## Rb2B4O7 [P-1]
HSE results
calculated E_gap: 6.4 eV

## Ni5SnF12 [I4_1md, no. 109]
r2SCAN+U results
largest atomic magnetic moment: 1.76 Bohr magnetons
net magnetization: 0.00 T
energetic preference for ferromagnetism over the lowest-lying alternative ordering: -20 meV per magnetic atom

## YNiNbO5 [P-1, no. 2]
r2SCAN+U results
formation enthalpy: -2.9 eV/atom

## CaCuMgVSe4 [P21/m]
r²SCAN results
calculated Eg (direct): 0.52 eV

## Nb2S5 [P21/m]
r2SCAN+rVV10 results
formation enthalpy: -1.0 eV/atom

## Tl2Sn2S3(0 1 0) slab [C2/c, no. 15]
r2SCAN+rVV10 results
specific surface energy: 0.3 J m⁻²

## HfRu2Te6 [Pnma, no. 62]
r2SCAN+rVV10 results
V/N: 25 Å^3/atom

## CaAl24O36 [Amm2, no. 38]
HSE results
calculated Eg (direct): 3.31 eV
density: 3.50 g cm⁻³
energy relative to competing phases: 53 meV per atom

## Ni2Pd4Te [P4/mmm]
GGA-PBEsol results
remark: the magnetic order is undecided
net magnetization: 0.2 μB per atom

## Na3SbTeSe3(10-11) slab [R3m, no. 160]
r2SCAN+rVV10 results
specific surface energy: 0.3 J m⁻²

## Pd3Ge2 [Cmcm, no. 63]
r2SCAN+DMFT at 600 K with a fixed double counting, paramagnetic results
band gap of the paramagnetic state from DMFT: 0.0 eV
mass renormalisation factor within DMFT: 1.02
electronic specific heat coefficient γ per formula unit from dynamical mean-field theory: 3.1 mJ/(mol K²)
maximum DMFT instantaneous local moment √⟨m_z²⟩: 0.75 Bohr magnetons
largest screened local moment along one axis from paramagnetic DMFT: 0.02 Bohr magnetons

## CaMn3GaGe [P-6m2, no. 187]
r²SCAN results
rigidity modulus: 52 GPa
tensile modulus: 123 GPa